When CdInPSe [R3m] is calculated with r2SCAN meta-GGA, the net magnetic moment μ is 0.0 μB/atom. When W3NiZn2C [Fd-3m] is calculated with r2SCAN meta-GGA, the net magnetic moment μ is 0.0 μB/atom. When Be2GeO4 [I-42m] is calculated with r2SCAN meta-GGA, the net magnetic moment μ is 0.0 μB/atom. When Si2OS3 [P-4n2] is calculated with r2SCAN meta-GGA, the net magnetic moment μ is 0.0 μB/atom.